When Gd2 Rb2 S1 Te3 (P3m1, no. 156) is calculated with r2SCAN+rVV10, the electron mass (in the ab plane) is 0.57 m_e and the electron mass (along c) is 0.99 m_e. When Be1 In2 Po4 (I-4, no. 82) is calculated with r2SCAN+rVV10, the distance to the next valence band is 0.00 eV. When LaCeH2S2 (P-6m2) is calculated with r²SCAN, the magnetisation is 0.11 T. We ran r2SCAN+rVV10 on Cl8 Sn2 Zr1 (C2/m, no. 12) and found that its electron effective mass is 1.20 electron masses.